First-principles data

compound; space group; case; theory; remark; result
C4H5BrIN3; P-1; -; r²SCAN+D3(BJ); doubtful; mh* (harmonic average over directions) 5.794 m₀
InBiSb2O8; No. 82; -; mBJ; -; mh* (harmonic average over directions) 2.052 m₀
Sn2MgO3; No. 31; +2% equibiaxial strain in (001); DFT (r2SCAN); -; "mh* (harmonic average over directions) 0.656 m₀; median optical excitation energy 4.501 eV; ΔE vs. the undeformed cell 2.411 meV atom⁻¹; average in-plane stress (σxx + σyy)/2 (tensile > 0) 1.094 GPa"
ordered Zn0.25Cd0.75Se0.25Te0.75; No. 38; -; DFT-PBEsol; -; mh* (harmonic average over directions) 0.149 m₀
MgTiO3; P4mm; -; r²SCAN+D3(BJ); doubtful; mh* (harmonic average over directions) 1.379 m₀
ordered Sc0.125Al0.75Ga0.125N; No. 156; -; DFT (r2SCAN); -; "mh* (harmonic average over directions) 0.808 m₀; median optical excitation energy 8.726 eV"
CuCN; No. 183; in the AuCN lattice; PBEsol+D3(BJ); doubtful: it relaxed to a cell whose proportions differ from the given one's by over 8%; mh* (harmonic average over directions) 2.374 m₀
Rb3Cl2Br; P-3m1; -; WC; doubtful; mh* (harmonic average over directions) 2.421 m₀
C14H4Cl6N4; No. 2; -; optPBE-vdW; doubtful; mh* (harmonic average over directions) 4.341 m₀
pentaerythritol (C5H12O4); -; -; v2-sregTM; -; mh* (harmonic average over directions) 3.002 m₀
C2Cl4N3P; No. 63; at 0.5 GPa; DFT (LDA); -; mh* (harmonic average over directions) 1.401 m₀
CdGePAs; No. 24; -; DFT-PBEsol; doubtful: the gap is so narrow that the bands may be inverted; mh* (harmonic average over directions) 0.056 m₀
KBa2O6Br; No. 225; -; DFT-PBEsol; doubtful; mh* (harmonic average over directions) 2.304 m₀
ordered Sc0.25Ga0.5Al0.25N; No. 6; under +4.5% shear between [100] and [010]; DFT (r2SCAN); doubtful; mh* (harmonic average over directions) 1.284 m₀
BaAlBO3F2; No. 176; -; DFT (r2SCAN); doubtful; mh* (harmonic average over directions) 4.880 m₀
Au2Se; No. 224; -; LDA+SOC; -; mh* (harmonic average over directions) 0.562 m₀